Calculated properties

Cs2AgF4 (space group Cmce) | RPBE | μ_spin(Ag): 0.50 μB